DFT results

a-InGaZnO (In:Ga:Zn = 4:2:3), Ga atom (bonded to 4 O at 1.84 to 1.90 Å) (the higher in coupling of 2 such), quenched sample no. 1, free of defects / r2SCAN with semicore states (remark: such values missed their lab check; a learned potential made the glass) / quadrupole coupling C_Q of ⁷¹Ga -14.4 MHz
non-crystalline InGaZnO4, Ga atom (bonded to 4 O; 2.61 Å from the defect) at interstitial H (charge -1; as H on metal; nearest metals In at 1.9 Å, In at 2.2 Å, Ga at 2.6 Å, Ga at 2.6 Å and Zn at 2.8 Å) / r2SCAN (remark: such values missed their lab check; a learned potential made the glass; usually not the lowest form at this charge) / quadrupole coupling C_Q of ⁷¹Ga -15.0 MHz / field-gradient asymmetry η 0.57
amorphous indium gallium oxide with an atomic In:Ga ratio of 1:2, Ga atom (bonded to 5 O; 3.64 Å from the defect) at an O vacancy holding one H (charge -1; as H on metal; the missing O was bonded to 1 In and 3 Ga; nearest metals In at 2.0 Å, Ga at 2.1 Å, Ga at 2.2 Å, Ga at 2.4 Å and Ga at 3.2 Å) / r2SCAN (remark: such values missed their lab check; a learned potential made the glass; metals trap two of the electrons, and in HSE06 such forms are almost never as stable as charge +1) / quadrupole coupling C_Q of ⁷¹Ga -18.2 MHz / field-gradient asymmetry η 0.45
a-InGaZnO (In:Ga:Zn = 1:4:1), Ga atom (bonded to 4 O; 2.62 Å from the defect) at an O vacancy (charge +2; the missing O was bonded to 1 In and 2 Ga; nearest metals Ga at 2.6 Å, In at 2.7 Å, Ga at 3.1 Å, Ga at 3.3 Å and Zn at 3.4 Å) / LAK on r2SCAN geometries (remark: such values missed their lab check; a learned potential made the glass; includes a lasting rearrangement of the glass) / quadrupole coupling C_Q of ⁷¹Ga 18.0 MHz
amorphous gallium zinc oxide with an atomic Ga:Zn ratio of 5:1, Ga atom (bonded to 5 O; 3.99 Å from the defect) at an O vacancy holding one H (charge +1; as H on metal; the missing O was bonded to 3 Ga; nearest metals Ga at 1.8 Å, Ga at 2.0 Å, Ga at 2.0 Å, Zn at 3.2 Å and Ga at 3.4 Å) / HSE06 on r2SCAN geometries (remark: such values missed their lab check; a learned potential made the glass; includes a lasting rearrangement of the glass) / quadrupole coupling C_Q of ⁷¹Ga 20.0 MHz
a-InGaZnO (In:Ga:Zn = 4:1:1), Ga atom (bonded to 5 O; 3.96 Å from the defect) at an O vacancy (charge +2; the missing O was bonded to 2 In and 2 Zn; nearest metals In at 2.0 Å, Zn at 2.4 Å, In at 2.7 Å, Zn at 2.8 Å and In at 3.4 Å) / r2SCAN (remark: such values missed their lab check; a learned potential made the glass; includes a lasting rearrangement of the glass; the sign means little, as η is near 1) / quadrupole coupling C_Q of ⁷¹Ga 6.5 MHz / field-gradient asymmetry η 0.92
amorphous In-Ga-Zn oxide (In:Ga:Zn = 1:3:2), Ga atom (neighbours O at 1.87, 1.88 and 1.89 Å; H at 1.56 Å; nearest metal Ga at 2.97 Å; 1.56 Å from the defect) at an O vacancy holding one H (charge +1; as H on metal; the missing O was bonded to 1 In, 1 Ga and 2 Zn; nearest metals Ga at 1.7 Å, Zn at 2.1 Å, Zn at 2.3 Å, In at 2.8 Å and Ga at 3.5 Å) / LAK on r2SCAN geometries (remark: such values missed their lab check; a learned potential made the glass) / quadrupole coupling C_Q of ⁷¹Ga 17.7 MHz / field-gradient asymmetry η 0.84
amorphous indium gallium oxide with an atomic In:Ga ratio of 1:5, Ga atom (bonded to 4 O at 1.82 to 1.85 Å) (the lower in coupling of 2 such), quenched sample no. 2, free of defects / r2SCAN (remark: such values missed their lab check; a learned potential made the glass) / quadrupole coupling C_Q of ⁷¹Ga -9.4 MHz / field-gradient asymmetry η 0.70